Task: estimate the r2SCAN+rVV10 result for SrPtSb (space group P63/mmc).
Answer: volume 26.9 Å³ per atom

Q: What does PET-OMAD-S (machine-learned potential) give for InSbSn (space group P63mc) (+1.2% uniaxial strain along [0001])?
A: The volume is 29.1 Å³ per atom.

Q: What does PBEsol give for Al2Ru (space group P4/mmm)?
A: The volume is 13.8 Å³ per atom.

Task: estimate the HSE06 result for ordered Ga0.5Al0.5N (space group R-3m) (at 8 GPa).
Answer: volume 8.5 Å³ per atom